Formula  Space group  Case  Theory  Result
ordered Si2.5Ge1.5C  I-4m2  under biaxial strain of +3% in the (001) plane  GFN1-xTB (tight binding)  electronic density of states near the Fermi level (within about 0.2 eV) 0.042 states/eV per atom; energy difference ΔE with respect to the unstrained lattice 16.62 meV/atom; avg. in-plane stress (+ = tension) 5.066 GPa
CoCuIn  P63/mmc  -  GGA-PBE  electronic density of states near the Fermi level (within about 0.2 eV) 0.655 states/eV per atom; spin polarization P close to the Fermi level -39.04 %; maximum local spin moment 1.271 Bohr magnetons
Ti5W3  Im-3m  -  GGA-PBE  electronic density of states near the Fermi level (within about 0.2 eV) 1.675 states/eV per atom
Fe2BSb  P21  -  r2SCAN meta-GGA  electronic density of states near the Fermi level (within about 0.2 eV) 0.434 states/eV per atom; spin polarization P close to the Fermi level -43.47 %; maximum local spin moment 2.636 Bohr magnetons